Computed values

- zinc-blende indium(III) phosphide: GGA-PBEsol average lattice thermal conductivity at 300 K 66.41 W m⁻¹ K⁻¹, directionally averaged lattice thermal conductivity at 300 K without isotope scattering 67.14 W m⁻¹ K⁻¹ [experiment: thermal conductivity 70 W/(m K) (cubic)]
- LiCuGa2Se4 in I-42m: WC cell volume per atom 22.3 Å³ per atom
- Ca2Pt3Si in R-3m: GGA-PBEsol (remark: without LO-TO splitting) highest-frequency Γ mode without LO–TO splitting 280 cm^-1
- PdAl₂F₆ in Fm3̄m, #225, using the PdTl₂F₆ cell parameters: HSE theoretical minimum direct band gap 1.850 eV
- Sb₄Se₃ in R3̄m, #166, external pressure of 3 GPa: PET-OMat-S+D3(BJ) (machine-learned potential) (remark: without LO-TO splitting) highest-frequency Γ mode without LO–TO splitting 195 cm^-1
- LaPtGa₃ in I4mm, #107: HSE12s cell volume per atom 20.2 Å³ per atom
- ordered Zn₀.₇₅Cd₀.₂₅S in Amm2, #38: HSE (remark: without LO-TO splitting) highest-frequency Γ mode without LO–TO splitting 346 cm^-1
- CsYO2 in P63/mmc: r²SCAN cell volume per atom 18.5 Å³ per atom
- Sn2ScSbS5 in R3m: rVV10 ρ 4.115 g/cm^3, mean nearest-neighbor separation 2.650 Å, cell parameter a 3.877 Å, c lattice constant 52.49 Å, mean Sc-site bond distance (CN = 6) 2.644 Å
- Pb4AsSbBr2 in P2/m: r²SCAN cell parameter a 7.747 Å, length of lattice vector b 4.484 Å, c lattice constant 7.919 Å, ρ 7.576 g/cm^3, mean nearest-neighbor separation 3.094 Å, cell angle beta (conventional cell) 109.2 deg
- Ta₂Ti₃Mn in R3̄m, #166: r²SCAN (remark: without LO-TO splitting) highest-frequency Γ mode without LO–TO splitting 362 cm^-1
- Sc₄Mn₅RuSn₂ in C2/m, #12: r²SCAN cell volume per atom 17.9 Å³ per atom